{"compound": "In2AlAs3", "space_group": "I-4m2, tetragonal", "method": "PET-OMAD-S (machine-learned potential)", "elastic constant C44 [GPa]": 36.68, "Poisson's ratio (Hill average)": 0.294, "Vickers hardness (empirical estimate) [GPa]": 4.142, "longitudinal speed of sound in a polycrystal [km/s]": 4.314, "transverse speed of sound in a polycrystal [km/s]": 2.328, "elastic Debye temperature [K]": 260.1}
{"compound": "Mo3Ag", "space_group": "Pm-3m, cubic", "method": "LDA", "elastic constant C44 [GPa]": 171.7, "Poisson's ratio (Hill average)": 0.325, "longitudinal speed of sound in a polycrystal [km/s]": 6.040, "transverse speed of sound in a polycrystal [km/s]": 3.075, "elastic Debye temperature [K]": 415.5}